{"formula": "(100)-oriented Rb₂CaSn₂Se₄ surface", "sg": "C2/m, #12", "case": "7.7 Å thick film", "xc": "LAK", "ionization potential (IP) [eV]": 4.68}
{"formula": "BaSr₄Nb₄O₁₅", "sg": "P3m1, #156", "xc": "HSE", "density [g/cm³]": 5.633, "mean distance to the closest neighbouring atom [Å]": 2.055, "length of lattice vector a [Å]": 5.677, "length of lattice vector c [Å]": 11.61, "mean Ba–neighbor distance (12 nearest neighbors) [Å]": 2.919, "mean Sr–neighbor distance (12 nearest neighbors) [Å]": 2.842}
{"formula": "BaYPt₂P₂", "sg": "P-3m1, #164", "xc": "MACE-MPA-0 (machine-learned potential)", "E_form [eV/atom]": -1.20}
{"formula": "D019 Fe₃Ge", "sg": "P6₃/mmc, #194", "case": "point defect Ni_Fe, 5.56% Ni substitution", "xc": "LDA", "density of states N(E) averaged over approximately EF ± 0.4 eV [states/eV per atom]": 1.018, "degree of spin polarisation around EF [%]": -29.71, "total spin moment per cell [μB]": 35.16, "maximum site-projected spin moment [μB]": 2.104}
{"formula": "(110)-oriented TiNiAl₂ surface", "sg": "P4/mmm, #123", "case": "8.0 Å thick film", "xc": "GGA-PBEsol", "electron work function [eV]": 4.43}
{"formula": "Ru₆Al₄SiGe", "sg": "C2/m, #12", "xc": "r²SCAN", "density [g/cm³]": 8.615, "mean distance to the closest neighbouring atom [Å]": 2.540, "length of lattice vector a [Å]": 8.409, "unit cell dimension b [Å]": 5.940, "length of lattice vector c [Å]": 6.634, "conventional-cell β [deg]": 108.5}
{"formula": "BiO₂", "sg": "Pnna, #52", "case": "point defect F_O (2-fold site), on 1 of 32 sublattice sites", "xc": "r²SCAN", "length of lattice vector a [Å]": 5.809, "unit cell dimension b [Å]": 12.12, "length of lattice vector c [Å]": 5.139, "average distance from the impurity site to the 2 nearest atoms [Å]": 2.263, "relative variation of the volume per atom [%]": 1.291}
{"formula": "(10-10)-oriented CaPt₂In surface", "sg": "P6₃/mmc, #194", "case": "11.8 Å thick film", "xc": "r2SCAN+SOC", "density of states N(E) averaged over approximately EF ± 0.2 eV [states/eV per atom]": 0.399}